Calculated properties

[DFT (r2SCAN)] CdIn₄As₄Se (space group R3m, #160): formation energy per atom = -0.46 eV/atom
[DFT (r2SCAN)] V₂MoRu (space group Fm3̄m, #225): formation energy per atom = -0.31 eV/atom
[r2SCAN+rVV10] BaSrMgP2 (space group Cmc21): formation energy per atom = -1.20 eV/atom
[DFT (r2SCAN)] PbAl₂O₄ (space group Ama2, #40): formation energy per atom = -2.73 eV/atom
[DFT (r2SCAN)] SmNi2As2 (space group I4/mmm): formation energy per atom = -0.86 eV/atom
[DFT (r2SCAN)] Ge₂ON₂ (space group Cmc2₁, #36): formation energy per atom = -0.66 eV/atom
[DFT (r2SCAN)] ordered Mg₀.₅Cd₀.₅Zr (space group P4mm, #99): formation energy per atom = -0.10 eV/atom
[r2SCAN+U] calcite-type CrBO₃: formation energy per atom = -2.55 eV/atom